Simulation summary

| compound | functional | remark | rate per path of descending the step by a hop (25 °C) [s⁻¹] | rate per path of descending the step by a hop (100 °C) [s⁻¹] | rate per path of descending the step by a hop (250 °C) [s⁻¹] | rate per path of descending the step by a hop (400 °C) [s⁻¹] |
|---|---|---|---|---|---|---|
| a single Pt adatom at a B step (with a triangular microfacet) of Ir(111) | transition-state theory on PBEsol with r²SCAN+rVV10's prefactor | the same calculation in r2SCAN+rVV10 missed its lab check on barriers | 41000 | 1.4e+06 | 7.3e+07 | 6.7e+08 |
| single Rh atom adsorbed at a close-packed step of Au(100) | transition-state theory on RPBE with r²SCAN+rVV10's prefactor | the same calculation in r2SCAN+rVV10 missed its lab check on barriers; the adatom is metastable, as it's lower once it enters or rearranges the surface; functionals disagree on its spin | 4e-08 | 0.00042 | 16 | 5500 |
| one Nb adatom at the triangular-microfaceted B step of the Ru(0001) surface | transition-state theory on RPBE with PBEsol's prefactor | the same calculation in r2SCAN+rVV10 missed its lab check on barriers | 0.0025 | 2.5 | 6800 | 540000 |
| a single Zr adatom at a B step (with a triangular microfacet) of Al(111) | transition-state theory on PBEsol with r²SCAN+rVV10's prefactor | the same calculation in r2SCAN+rVV10 missed its lab check on barriers; the search for paths was incomplete; a lower site may have been missed; the adatom is metastable, as it's lower once it enters or rearranges the surface; a saddle lies slightly off the traced path | 3.9e-05 | 0.088 | 600 | 79000 |